First-principles data

amorphous organosilicate dielectric (SiCOH) averaging 0.67 methyl groups per silicon atom (simulated as Si₂₇C₁₈O₄₅H₅₄), reaction Si-CH3 + HBr → Si-Br + CH4 of one molecule with one Si-CH3 bond, at the saddle point for one representative bond, initial d(Si–C) = 1.85 Å, attacked Si bound to 3 O + 1 C, leaving C to 3 H + 1 Si, initial angles to the bond at C = 108°, 112°, 113° | r2SCAN+rVV10 (remark: the glass is a bond-switching model; a higher saddle may lie on the way) | imaginary vibrational frequency with the remaining glass atoms frozen: 280 cm-1 | Si···C separation of the attacked centre and the leaving atom: 2.13 Å | distance between the attacked Si and the Br of the molecule: 3.47 Å | distance between the Br of the molecule and the transferred H: 2.55 Å | C(leaving)–H(transferred) distance: 1.13 Å
amorphous hydrogenated silicon carbonitride (a-SiCN:H) containing 39 at.% hydrogen (Si₃₆N₂₂C₂₈H₅₄ model), reaction Si-H + CH3OH → Si-OCH3 + H2 of one molecule with one Si-H bond, at one 1.49 Å bond picked for a low product, with the attacked Si bonded to 1 H, 1 N and 2 C, and the leaving H to 1 Si, at the transition state | r2SCAN+rVV10 (remark: the glass is a bond-switching model) | imaginary vibrational frequency with the remaining glass atoms frozen: 598 cm-1 | Si···H separation of the attacked centre and the leaving atom: 1.70 Å | distance between the attacked Si and the O of the molecule: 1.95 Å | distance between the O of the molecule and the transferred H: 1.07 Å | distance between the leaving H and the transferred H: 1.23 Å